DFT results

H-covered Si(111) (one H on each first-layer Si) after incorporating 1.7 HF units per nm² of surface, recoil ejection of H from the surface, kick along the outward normal to the H atom, which has 1 H-Si bond to the surface and is outermost, 1.15 nm² cell at 0 K, one trajectory after a recoil of 4.474 eV; r²SCAN molecular dynamics; mag. moment on the H (atomic spheres, 1.88 fs): 0.00 μ_B; mag. moment on the H (atomic spheres, 4.05 fs): 0.00 μ_B; mag. moment on the H (atomic spheres, 6.83 fs): 0.22 μ_B; mag. moment on the H (atomic spheres, 10.54 fs): 0.32 μ_B; mag. moment on the H (atomic spheres, 16 fs): 0.36 μ_B
α-Al₂O₃ [R-3c], carbon substitutional on oxygen, charge +4, atom: O with 1 C at 1.32 Å and 2 Al at 1.96 to 1.99 Å, 1.3 Å from the defect; DFT (r2SCAN) (remark: metastable, as the same atoms form a lower defect); QTAIM atomic charge of O in the ground state: -1.42 e; change in O Bader charge relative to the perfect crystal: 0.25 e
bare Ge(100) p(2×2) surface with tilted dimers, C atom (in CH3O; bonded to 3 H and O) of the adsorbed product of the step MeOH → OMe* + H* (MeOH dissociates at a bond to H), coverage 0.78 per nm²; r²SCAN on r²SCAN+rVV10 geometries (remark: the product may have lower forms); atoms-in-molecules (AIM) charge on C in the ground state: 0.49 e; Q_Bader of C (final state, incl. core-hole charge): -0.58 e; number of electrons gained by the adsorbate on core-hole formation from Bader analysis, which overestimates the charge transfer: 0.22
freestanding Hf₀.₅Zr₀.₅O₂ membrane with (011) faces and 8 cation layers, derived from the polar oIII polymorph (Pca2_1), polar axis c, Hf and Zr in alternate planes, with 3 × (O added as a peroxide) on each face per 37 Å² cell; r²SCAN+rVV10 (remark: not checked against measurements); ⟨d_M–O⟩ for μ_3-O at the positive polar surface: 2.07 angstrom; average Bader charge of O_3c on the P+ surface: -1.30 e; mean bond length of peroxide O bound to 1 cation (at the polarization's positive face): 2.02 Å; mean Bader charge of peroxide O bound to 1 cation (at the polarization's positive face): -0.52 e; mean bond length of peroxide O bound to 2 cations (at the polarization's positive face): 2.25 Å; mean Bader charge of peroxide O bound to 2 cations (at the polarization's positive face): -0.69 e
amorphous SiO2 of low density, reaction Si-O + H2 → Si-H + H-O of one molecule with one Si-O bond, at one 1.61 Å bond picked as typical, with the attacked Si bonded to 4 O, and the leaving O to 2 Si at an angle of 146° to the bond; PBE0-D3(BJ) on r²SCAN+rVV10 geometries (remark: not checked against measurements; the glass is a bond-switching model); relative energy ΔE of the reactant complex (free gas + empty glass = 0): -0.11 eV
OH-terminated anatase TiO₂(001) (4.7 terminal OH nm⁻²), F atom (bonded to Hf, and to Ti of the surface; one of 3 alike) of intact adsorbed HfF4, coverage 0.78 per nm²; r²SCAN ΔSCF on r²SCAN+rVV10 geometries (remark: not checked against measurements; the real surface's full reconstruction is left out); ΔBE(F 1s) vs. F bonded to Hf in HfF₄(g): -2.20 eV; F 1s BE shift, initial-state part (reference: F bonded to Hf in gas-phase HfF₄): -0.22 eV; final-state term of ΔBE(F 1s) vs. gas-phase HfF₄ (reference F bonded to Hf): -1.98 eV
aqueous reaction of the HF₂⁻ ion with GeF₃-NHGe(OH)₃ (a model cluster for the oxidised surface of germanium nitride) that breaks the Ge–N bond, 3 further explicit waters, etchant at 1 mol/L, associative path; ωB97M-V/SMD//B3LYP-D4 (remark: this method missed its lab check; in ωB97M-V/SMD it lies below a neighboring minimum, so is no barrier from that side); relative Gibbs energy of TS2 (3 H transfers, 25 °C, separated reactants = 0): -23.5 kJ/mol
(001) surface of CuCl₂, ligand transfer Cl* + Sn(acac)2 → acac* + SnCl(acac), which hands acac to a top Cu atom (originally bonded to 4 Cl), 1.67 nm² cell; HSE06-D3(BJ)//r²SCAN+rVV10 (remark: not checked against measurements; a lower magnetic state may exist); ΔE (separated reactants → separated products, most stable surface structure found): 0.68 eV
amorphous CaMgSi₂O₆ network, reaction Si-O + NH3 → Si-NH2 + H-O of one molecule with one Si-O bond, at one 1.62 Å bond picked for a low transition state, with the attacked Si bonded to 4 O, and the leaving O to 1 Si, 2 Mg and 1 Ca at angles of 77°, 96° and 147° to the bond; r²SCAN+rVV10 (remark: not checked against measurements; a learned potential made the glass; other bonds change too; the search is unsure in glasses with a metal); relative energy ΔE of the reactant complex (free gas + empty glass = 0): -0.49 eV
freestanding HfO₂ membrane with (011) faces and 8 cation layers, derived from the polar oIII polymorph (Pca2_1), polar axis c, with 1 H2O taken up on each face and 1 × (H⁺ taken off on the positive face and H⁺ added on the negative face) per 37 Å² cell; PBEsol on r²SCAN+rVV10 geometries (remark: not checked against measurements; the bare film is only metastable); energy change per cell on H₂O uptake, relative to the bare film (negative if favourable): -4.421 eV
SiMe3(OH) adsorbed on bare monoclinic ZrO2(-111), coverage 0.75 per nm², reacted: split into SiC3H9O (on Zr) and H (on O), 1 O-H bond opened; rev-vdW-DF2//r²SCAN+rVV10 (remark: not checked against measurements; other products may be lower); reactive adsorption energy from the gas (negative if exothermic): -1.81 eV
the reaction 2 Ni(iPr-dad)2(g) + 1/2 Si2Cl6(g) → Ni2Si(s) + 4 CH3CN(g) + 6 C2H4(g) + 4 C2H2(g) + 4 HCN(g) + 13/2 H2(g) + 3 HCl(g), iPr-dad: 1,4-diisopropyl-1,4-diazabutadiene; ωB97M-V with measured sublimation enthalpies and rev-vdW-DF2's formation energy of the solid (remark: this method missed its lab check); ΔH_rxn(298 K): 22.29 eV
C1 Ti1 [Fm-3m], potassium impurity atoms dissolved, rich limits set by the pure elements or spontaneous vacancies, ignoring other compounds; PBEsol on r²SCAN geometries (remark: the same calculation in r2SCAN missed its lab check; this route is in doubt); equilibrium activation energy for diffusion by the Ti vacancy mechanism, relative to its most stable site (Ti-rich limit): 5.75 eV; equilibrium activation energy Q for diffusion via Ti vacancies in the C-rich limit, measured from its lowest-energy site: 5.08 eV
adsorbed CH₃CHOH on Mo(110) (cyclopentadienyl precoverage 2.3 nm⁻²), 1.75 nm² cell; rev-vdW-DF2; minimum adsorbate–surface C–Mo distance: 2.26 angstrom; minimum adsorbate–surface H–Mo distance: 2.03 angstrom; minimum adsorbate–surface O–Mo distance: 2.28 angstrom; maximum C–H bond distance in the adsorbate: 1.16 angstrom; d(C–C) in the adsorbate: 1.53 angstrom; intramolecular C–O bond length of the adsorbed species: 1.50 angstrom
As1 B1 [F-43m], Sc substituting for B at the (111) coherent twin boundary, a rotation twin, charge 0; HSE06 on r²SCAN geometries (VASP) (remark: not checked against measurements; a lower structure may be missing); segregation energy at the site closest to the fault plane (negative = bound): 0.076 eV; minimum segregation energy among sites near the fault, negative if attractive: -0.133 eV
C1 Ta1 [Fm-3m], phosphorus interstitial defect, most stable site, P takes a site of C and pushes that atom out, P next to 1 C, host C displaced off the lattice sites; DFT (r2SCAN) (remark: rough, from a coarse k-mesh); defect relaxation volume: 18.5 Å3